F on O's site in amorphous In-Ga oxide (In:Ga = 1:2), at an O site originally bonded to Ga at 1.79 Å, Ga at 1.83 Å by HSE06 (relaxed in HSE06) (remark: a learned potential made the glass; not checked against measurements; one site in one model) -> reaction energy for filling the oxygen vacancy with ½F2 (charge state 0 → +1, Fermi level at the CBM, negative if favorable) -3.29 eV, reaction energy for filling the oxygen vacancy with ½F2 (charge state +2 → +1, Fermi level at the CBM, negative if favorable) -5.79 eV